{"formula": "2H-SiC", "sg": "P63mc", "case": "started as wurtzite", "xc": "r²SCAN+D3(BJ)", "calculated smallest direct gap [eV]": 4.448, "observed": "SiC (3C, F-43m): smallest direct gap 5.8 eV (X5v-X1c critical point transition, assigned with band calculation, reflectivity)"}
{"formula": "AgGaO4Sr2", "sg": "P4/mmm, no. 123", "case": "shear strain of +4.5% between the [110] and [001] directions", "xc": "HSE06@PBE", "calculated smallest direct gap [eV]": 3.250}